First-principles data

InGaZnO4 (R3m) with Si on 6.25% of the Zn sites (7.7×10²⁰ cm⁻³), crystal with Ga and Zn in separate layers, periodic array of neutral dopants, at the undoped r2SCAN lattice, site symmetry m by r²SCAN (remark: not checked against measurements) => relative change in lattice parameter c on relaxing the cell 0.321 %, lattice strain perpendicular to the c axis upon cell relaxation 0.039 %, linear lattice strain per unit dopant concentration 1.74 Å³, calculated bandgap variation arising from impurity-induced lattice strain alone -0.020 eV
4H-SiC (P63mc) with Te on 2.08% of the Si sites (1.0×10²¹ cm⁻³), periodic array of neutral dopants, site beside 4 C (hexagonal), at the undoped r2SCAN lattice, site symmetry 3m by r²SCAN (remark: not checked against measurements; another form is close in energy, and other methods may prefer it) => relative change in lattice parameter c on relaxing the cell 0.073 %, lattice strain perpendicular to the c axis upon cell relaxation 0.529 %, linear lattice strain per unit dopant concentration 3.74 Å³, calculated bandgap variation arising from impurity-induced lattice strain alone 0.024 eV
SnO2 (P42/mnm) with S on 3.12% of the O sites (1.7×10²¹ cm⁻³), periodic array of neutral dopants, at the undoped r2SCAN lattice, site symmetry m by r²SCAN (remark: not checked against measurements; another form is close in energy, and other methods may prefer it) => relative change in lattice parameter c on relaxing the cell 0.493 %, lattice strain perpendicular to the c axis upon cell relaxation 0.856 %, linear lattice strain per unit dopant concentration 4.26 Å³, calculated bandgap variation arising from impurity-induced lattice strain alone -0.246 eV
ZnO (P63mc) with H on 6.25% of the O sites (2.6×10²¹ cm⁻³), periodic array of neutral dopants, at the undoped r2SCAN lattice, site symmetry 3m by r²SCAN (remark: not checked against measurements; another form is close in energy, and other methods may prefer it) => relative change in lattice parameter c on relaxing the cell 0.223 %, lattice strain perpendicular to the c axis upon cell relaxation 0.151 %, linear lattice strain per unit dopant concentration 0.66 Å³, calculated bandgap variation arising from impurity-induced lattice strain alone -0.009 eV